Calculated properties

ruthenium (Fm-3m), neutral point defect C_i, pure-element reservoirs, 27-atom supercell by GGA-PBEsol (remark: doubtful: it includes the strain energy of another functional's geometry) -> formation energy -0.16 eV
ordered Sn0.2Ge0.8S0.2Te0.8 (Cm), neutral point defect v_Ge (site 1 of 4), pure-element reservoirs, 30-atom supercell by GGA-PBE -> formation energy 0.70 eV
cesium lead bromide (I4/mcm), neutral point defect v_Pb, pure-element reservoirs, 30-atom supercell by MACE-MPA-0 (machine-learned potential) -> formation energy 3.05 eV
NbTiO4 (I-4m2), neutral point defect v_Ti, pure-element reservoirs, 30-atom supercell by MACE-MPA-0 (machine-learned potential) -> formation energy 2.83 eV